Computed values

| Crystal | Case | Theory | Remark | Bader charge averaged over the cations in cation plane 1 [e] | Bader charge averaged over the cations in cation plane 2 [e] | Bader charge averaged over the cations in cation plane 3 [e] | Bader charge averaged over the cations in cation plane 4 [e] | Bader charge averaged over the cations in cation plane 5 [e] | Bader charge averaged over the cations in cation plane 6 [e] |
|---|---|---|---|---|---|---|---|---|---|
| a shorted capacitor of polar (Pca21) Hf0.5Zr0.5O2 (001) between W(110) electrodes | 8 cation planes thick, ordered alloy, bcc W strained to fit the film, abrupt single-domain model, polarization counted from cubic fluorite, with V in place of all the outermost cations and 1/2 O added for each outermost cation at its top interface, polarized away from the top interface, planes counted from the interface that the polarization points away from | r2SCAN+rVV10 | not checked against measurements | 1.88 | 2.67 | 2.67 | 2.67 | 2.67 | 2.67 |
| ferroelectric Pca2_1 ZrO2(111) film sandwiched between Ru(0001) electrodes under short-circuit conditions | 6 cation planes thick, hcp Ru strained to fit the film, abrupt single-domain model, polarization counted from cubic fluorite, with 1/2 H added for each outermost cation at its top interface, polarized away from the top interface, planes counted from the interface that the polarization points away from | r2SCAN+rVV10 | not checked against measurements | 2.61 | 2.68 | 2.68 | 2.68 | 2.68 | 2.52 |
| t-PbZr0.5Ti0.5O3(001) (space group P4mm) between TiC(001) electrodes in short circuit | 17 cation planes thick, ending in (Zr,Ti)O2, ordered alloy, rock-salt TiC strained to fit the film, abrupt single-domain model, planes counted from the interface that the polarization points away from | r2SCAN+rVV10 | not checked against measurements; the electrode is strained by up to 7.7% | 2.40 | 1.41 | 2.46 | 1.40 | 2.46 | 1.40 |
| wurtzite-type Al0.67Sc0.33N(0001) capacitor with Ti-terminated TiN(111) electrodes at zero bias | 8 cation planes thick, ordered alloy with zigzag chains of the rarer cation, rock-salt TiN strained to fit the film, abrupt single-domain model, polarized from bottom to top, with one added N atom in the layer of cation plane 5 from the bottom, one per 55 Å², neutral cell, planes counted from the interface that the polarization points away from | r2SCAN+rVV10 | not checked against measurements; the electrode is strained by up to 5.6% | 2.15 | 2.23 | 2.23 | 2.23 | 2.23 | 2.23 |
| (0001)-oriented wurtzite Ga0.67Sc0.33N between shorted (111)-oriented iridium electrodes | t = 8 cation layers, ordered zigzag chains of minority cations, fcc Ir strained to film, monodomain, abrupt interfaces, layers numbered along +P | r2SCAN+rVV10 | not checked against measurements | 1.67 | 1.69 | 1.69 | 1.69 | 1.70 | 1.69 |